{"formula": "α-quartz SiO2(0001) with 9.7 geminal silanols per nm²", "case": "etch step (*O)2SiCl2 + HF(g) → (*O)SiCl2F + *OH (HF breaking the Si-O back bond), 1.44 nm² cell", "xc": "r²SCAN+rVV10", "remark": "not checked against measurements", "pre-reaction adsorption energy (negative = favorable) [eV]": -0.50, "energy of reaction (infinitely separated reactants to product) [eV]": -0.01, "reaction energy E_rxn of product formation at the best site located, referenced to infinitely separated reactants [eV]": -0.58}
{"formula": "Si(111) with one F bonded to every outermost Si atom", "case": "etch step (*Si)3Si• + COF2(g) → (*Si)3SiF + COF(g) (the dangling bond taking F from COF2), 1.15 nm² supercell", "xc": "r²SCAN+rVV10", "remark": "not checked against measurements", "pre-reaction adsorption energy, negative for a bound state [eV]": -0.29, "reaction energy at infinite separation of both reactants and products [eV]": -0.42, "ΔE_rxn (separated reactants → adsorbed products, before desorption) [eV]": -0.59, "ΔE_des of the gaseous product [eV]": 0.17}